First-principles data

- Sn3Ge(103) surface in Pmma: r2SCAN meta-GGA workfunction 4.41 eV